DFT results

crystal & functional & remark & log10 of the forward rate constant in s⁻¹ at 200 °C & log10 of the forward rate constant in s⁻¹ at 300 °C & log10 of the forward rate constant in s⁻¹ at 400 °C & log10 of the reverse rate constant in s⁻¹ at 300 °C, per site at unit coverages \\
\hline
decomposition of adsorbed CCH$_2$CHCH(O)CHC to adsorbed CHCH(O)CHC and adsorbed CH$_2$C on the Ru(0001) surface & harmonic transition-state theory on r²SCAN+rVV10//rev-vdW-DF2 & the same calculation in rev-vdW-DF2 missed its lab check on barriers & 6.6 & 7.8 & 8.6 & 5.6 \\